First-principles data

Formula	Space group	Case	Functional	Remark	Result
Cd$_4$Zn$_3$S$_6$Se	R3m	neutral sulfur vacancy defect (Vac$_\text{S}$) (site 5 of 6), 42-atom simulation cell, with respect to the elemental phases	DFT (PBEsol)	-	formation energy 3.8 eV
Ag2Al2Se3Te	C2	Co substituting for Al, 25% Co	hybrid DFT (HSE06)	-	calculated widest gap near the Fermi level 1.838 eV; calculated gap between filled and empty levels 0.000 eV; net spin moment of the cell 2 μB; largest spin moment on one atom 2.411 μB
IrGaGe2	Cmcm	(110) surface, 10.7 Å film	hybrid DFT (HSE06)	-	work function 4.5 eV
La3Pt2NiIn3	P31m	neutral Ni interstitial, 27-atom cell	hybrid DFT (HSE06)	doubtful: the average over energy may be far from the value at the Fermi level itself, and can even change the other way	density of states within about 0.4 eV of the Fermi level 0.513 states/eV per atom
HfTi$_2$NbN$_4$	P4mm	neutral titanium antisite on the niobium site (Ti$_\text{Nb}$), 32-atom simulation cell	r²SCAN+SOC	-	density of states within about 0.4 eV of the Fermi level 0.411 states/eV per atom
Ba$_2$Sr$_7$	P-3m1	-	DFT (PBEsol)	without LO-TO splitting	highest zone-center phonon 99 cm⁻¹
ordered Hf$_{1.5}$Zr$_{0.5}$Pd	P4mm	-	DFT (r2SCAN)	-	density of states within about 0.4 eV of the Fermi level 0.639 states/eV per atom
Ba$_2$CuF$_6$	Cmce	-	r²SCAN0	doubtful	calculated widest gap near the Fermi level 6.262 eV